Simulation summary

According to DFT-HSE06, ordered LiTlS0.5Te1.5 (#5) has a shortest distance from Tl to its first shell of neighbours of 2.592 Å and a longest distance from Tl to its first shell of neighbours of 2.853 Å.
At the DFT-r2SCAN level, thallium(I) hexafluoroantimonate (#166) ([1-100]–[11-20] shear strain: +4.5%) (remark: doubtful: two programs disagree under PBEsol) shows a shortest distance from Tl to its first shell of neighbours of 2.852 Å and a longest distance from Tl to its first shell of neighbours of 3.158 Å.
According to DFT-r2SCAN, CsK2TlCl4 (#10) has a shortest distance from Tl to its first shell of neighbours of 3.291 Å and a longest distance from Tl to its first shell of neighbours of 3.293 Å.